Computed values

DFT-r2SCAN predicts that halite-type Al$_{0.83}$Sc$_{0.17}$N with gallium replacing 33.3% of the host cations (σ = 0, single SQS configuration, Al$_{24}$Ga$_{16}$Sc$_8$N$_{48}$) (remark: the same calculation in r2SCAN+rVV10 missed its lab check) has an energy relative to the wurtzite phase of 435.5 meV per formula unit.